Computed values

| Crystal | Symmetry | Case | Method | Remark | Result |
|---|---|---|---|---|---|
| tetragonal Ga<sub>3</sub>RhSr | I4mm | neutral missing rhodium atom, 25-atom simulation cell | HSE06 | - | density of states within about 0.4 eV of the Fermi level 0.422 states/eV per atom |
| rhombohedral Ga<sub>5</sub>N<sub>4</sub>As | R3m | phosphorus replacing nitrogen (site 2 of 4), 1-in-16 replacement | HSE03 | - | density of states within about 0.4 eV of the Fermi level 0.062 states/eV per atom |
| La8Ge5Sb | I-4 | - | optB86b-vdW | - | density of states within about 0.4 eV of the Fermi level 0.672 states/eV per atom |
| orthorhombic TiSc<sub>3</sub>N<sub>4</sub> | Cmmm | neutral missing scandium atom (site 1 of 2), 32-atom simulation cell | PBEsol | - | density of states within about 0.4 eV of the Fermi level 0.104 states/eV per atom |
| tetragonal Cu<sub>4</sub>Ni<sub>5</sub> | I4/mmm | - | WC | - | density of states within about 0.4 eV of the Fermi level 1.496 states/eV per atom |
| Ti5Al2C3 | R-3m | N substituting for C (site 2 of 2), 16.7% N | r2SCAN | - | density of states within about 0.4 eV of the Fermi level 0.344 states/eV per atom |
| tetragonal PdCu<sub>2</sub>GeSe<sub>4</sub> | I-42m | chlorine replacing selenium, 1-in-16 replacement | r2SCAN | - | density of states within about 0.4 eV of the Fermi level 0.475 states/eV per atom |
| B2 RuV | Pm-3m | - | WC | - | density of states within about 0.4 eV of the Fermi level 1.647 states/eV per atom |
| tetragonal AlGa<sub>4</sub>Ir | I4/mcm | - | r2SCAN | - | density of states within about 0.4 eV of the Fermi level 0.349 states/eV per atom |
| hP12-WB2 | P63/mmc | - | PBEsol+SOC | - | density of states within about 0.4 eV of the Fermi level 0.275 states/eV per atom |
| rhombohedral ZnAu<sub>2</sub>Mg<sub>4</sub> | R-3m | neutral missing magnesium atom (13-fold site), 28-atom simulation cell | HSE06 | - | density of states within about 0.4 eV of the Fermi level 0.298 states/eV per atom |
| cubic CuPt<sub>7</sub> | Fm-3m | antimony replacing platinum (next to 2 Cu and 10 Pt), 1-in-28 replacement | SOGGA | - | density of states within about 0.4 eV of the Fermi level 1.080 states/eV per atom |
| tetragonal AlGaTi | I4<sub>1</sub>/amd | - | HISS | - | density of states within about 0.4 eV of the Fermi level 0.301 states/eV per atom |
| trigonal Cu<sub>2</sub>AgCo<sub>2</sub> | P3m1 | - | vdW-DF-cx | - | density of states within about 0.4 eV of the Fermi level 0.750 states/eV per atom; spin polarisation near the Fermi level -48.32 %; largest spin moment on one atom 1.559 μB |
| 211 MAX phase AlNb<sub>2</sub>C | - | cadmium replacing aluminum, Cd doping level: 12.5% | OFR2 | - | density of states within about 0.4 eV of the Fermi level 0.387 states/eV per atom |
| hexagonal ordered TiW<sub>0.5</sub>Mo<sub>0.5</sub>Te<sub>4</sub> | P-6m2 | neutral missing molybdenum atom, 48-atom simulation cell | HSEsol | - | density of states within about 0.4 eV of the Fermi level 0.276 states/eV per atom |
| rhombohedral In<sub>4</sub>SnMnS<sub>8</sub> | R3m | neutral tin-on-sulfur antisite (next to 3 In and 1 Sn), 28-atom simulation cell | r2SCAN | not the ground state | density of states within about 0.4 eV of the Fermi level 0.154 states/eV per atom; spin polarisation near the Fermi level 43.01 %; net spin moment of the cell 7.947 μB; largest spin moment on one atom 4.316 μB |
| triclinic Nb<sub>3</sub>TaTi | P-1 | neutral titanium-on-niobium antisite (next to 4 Nb, 2 Ta and 2 Ti), 30-atom simulation cell | r2SCAN+SOC | - | density of states within about 0.4 eV of the Fermi level 1.372 states/eV per atom |
| CuAl2-type Cr<sub>2</sub>B | - | copper replacing chromium, 1-in-16 replacement | PBEsol | - | density of states within about 0.4 eV of the Fermi level 0.785 states/eV per atom |
| orthorhombic Pd<sub>3</sub>V<sub>13</sub> | Amm2 | neutral missing vanadium atom (site 1 of 7), 32-atom simulation cell | PBEsol | - | density of states within about 0.4 eV of the Fermi level 1.107 states/eV per atom |
| hexagonal Zr<sub>5</sub>Ge<sub>3</sub> | P6<sub>3</sub>/mcm | tantalum replacing zirconium (15-fold site), 1-in-20 replacement | HSE06 | - | density of states within about 0.4 eV of the Fermi level 0.417 states/eV per atom |
| orthorhombic Pt<sub>5</sub>RuTi<sub>2</sub> | Pbam | neutral missing platinum atom (site 3 of 3), 32-atom simulation cell | r2SCAN+SOC | - | density of states within about 0.4 eV of the Fermi level 0.520 states/eV per atom |
| tetragonal RhCaSiN | P4/nmm | neutral missing silicon atom, 32-atom simulation cell | r2SCAN | - | density of states within about 0.4 eV of the Fermi level 0.198 states/eV per atom |
| rhombohedral B<sub>7</sub>N<sub>5</sub>P<sub>2</sub> | R3m | - | AM05 | - | density of states within about 0.4 eV of the Fermi level 0.059 states/eV per atom |